DFT results

## polycrystalline copper (fcc) interconnect line with a 1 nm insulating liner, trench twice as deep as wide, 295 K, diffuse walls, grain length three times the conductor's width
r2SCAN + a Boltzmann-Landauer line model results
remark: not checked against measurements; some of the line model's inputs missed their lab checks; the grain boundaries' resistance may not be converged; the grain boundaries' resistance may depend on the cell
unit-length resistance of the line at a trench width of 12 nm: 296 Ω/μm

## gaseous ZrCl3(OAc), name: (acetato)trichlorozirconium
ωB97M-V//ωB97X-D3(BJ) results
Cl 3p character of the vertically ionized orbital: 99 %
r_rms of the orbital vacated on vertical ionisation: 2.2 Å

## Cl atom elimination from RuF2Cl2 upon gas-phase electron capture to leave the RuF2Cl⁻ anion
PBE0-D3(BJ)//ωB97X-D3(BJ) results
remark: not checked against measurements; a ground state's spin is unsure
minimum energy thermochemically required for the reaction at 0 K: -0.77 eV

## CaCu2Ge2 (I4/mmm), averaged over orientations, single crystal with fully diffuse surfaces
RPBE + a Boltzmann size-effect model results
remark: not checked against measurements; its bulk resistivity comes from a calculation that missed its lab check
295 K resistivity of a square nanowire, 5 nm × 5 nm cross-section: 38.5 μΩ cm
295 K resistivity of a square nanowire, 10 nm × 10 nm cross-section: 25.0 μΩ cm
295 K resistivity of a square nanowire, 20 nm × 20 nm cross-section: 18.2 μΩ cm
295 K resistivity of a square nanowire, 50 nm × 50 nm cross-section: 14.3 μΩ cm